DFT results

Ge$_6$Si$_5$Zr (space group P3m1) / PBE (remark: doubtful: the gap is so narrow that the bands may be crossed or inverted) / computed energy gap 0.12 eV
defect chalcopyrite CdGa$_2$Te$_4$ / r2SCAN+D3(BJ) / computed lowest direct bandgap 1.673 eV